DFT results

Crystal  System  Theory  Remark  Surface density of contacts between the film's Hf and the electrode's Ru [per nm²]  Minimum Hf(film)–Ru(electrode) interatomic distance d_min [Å]  Average Hf–Ru contact length (Hf in the film, Ru in the electrode) [Å]
shorted metal-ferroelectric-metal structure of Pca2_1 Hf0.5Zr0.5O2(111) with Ru(0001) as top and bottom electrodes  6 cation planes thick, ordered alloy, hcp Ru strained to fit the film, abrupt single-domain model, polarization counted from cubic fluorite, at the interface that the polarization points toward  r2SCAN+rVV10  not checked against measurements  13.3  3.00  3.30